{"compound": "triclinic Sr₁₆V₁₂O₃₉", "space_group": "P1, no. 1", "method": "r²SCAN", "shear modulus [GPa]": 88, "modulus of elasticity [GPa]": 221}